Computed values

magnesium- and tantalum-codoped wurtzite AlN, with 33.3% and 16.7% of cation sites occupied, respectively, fully relaxed, single Al24Mg16Ta8N48 SQS by r2SCAN → static permittivity perpendicular to c (at fixed strain) 9.21, static permittivity along c (at fixed strain) 12.66
clean Ru(0001), reaction Ru(chd)(CO)3 → Ru(chd)(CO)2* + CO* (Ru(chd)(CO)3 = tricarbonyl(1,3-cyclohexadiene)ruthenium) at a full inhibitor layer of 3-hexyne (bound by hexyne → C6H9* + ½ H2; 3.2 per nm²), less one molecule per cell,, supercell area of 1.57 nm² by rev-vdW-DF2//r2SCAN+rVV10 (remark: not checked against measurements; other bonds change too; the inhibitors move aside, over an unknown barrier; the top may be a constrained point on the way into the layer) → transition-state energy (relative to the separated reactants) 0.23 eV, shift of the transition-state energy by the inhibitor (inhibited less uninhibited surface, each at its best site) 3.67 eV
free pair of neutral boron and bismuth atoms, most stable electronic state found, plus sign indicates excess positive charge on the Bi side by scalar-relativistic r2SCAN → dipole moment (0.2 Å apart) 2.21 D, dipole moment (0.25 Å apart) 2.73 D, dipole moment (0.3 Å apart) 1.76 D, dipole moment (0.35 Å apart) 0.39 D, dipole moment (0.4 Å apart) -1.01 D, dipole moment (0.45 Å apart) -2.53 D
gas-phase dissociative electron attachment e⁻ + Al(vinyl)2 → Al(vinyl) + C2H3⁻ by CCSD(T)//ωB97X-D3(BJ) (remark: not checked against measurements) → thermochemical threshold energy at 0 K 1.54 eV
cyclo[C(CH2CH3)CH2CH2CHCHCH] surface species on molybdenum (111) by optB88-vdW//rev-vdW-DF2 (remark: the same calculation in rev-vdW-DF2 missed its lab check) → adsorption energy (negative if bound) -2.48 eV, formation energy (against CH4(g) and H2(g)) 5.10 eV
monoclinic zirconium oxide, Ti_Zr defect, charge +2, spin 1, about C1 symmetry, nucleus: O with 1 Ti at 1.89 Å and 2 Zr at 2.21 to 2.41 Å, 2.54 Å from the atom with the most spin by HSE06 (remark: a lower, rearranged state exists) → isotropic ¹⁷O hyperfine coupling a -25.4 MHz, axial ¹⁷O hyperfine coupling b (A∥ = a + 2b) -12.4 MHz, quadrupole coupling eQVzz/h of ¹⁷O -2.69 MHz, field-gradient asymmetry η 0.82, net spin on the atom (in its Voronoi cell) 0.285 electrons, net s spin on the atom (in its PAW sphere) 0.008 electrons
HfSi (hafnium monosilicide) in Pnma, v_Hf defect by PBEsol (remark: the same calculation in r2SCAN missed its lab check on diffusion in compounds) → migration barrier (along b) 3.40 eV, activation energy of diffusion, formation plus migration (along b, stoichiometric crystal at 300 °C) 5.75 eV
AlN (aluminium nitride) in P63mc, N-site Ge at the (11-20) prism-plane stacking fault, R = 1/2[1-101], q = -1 by HSE06 on r2SCAN geometries (remark: not checked against measurements) → segregation energy (on the site nearest the fault plane, negative if bound) -1.236 eV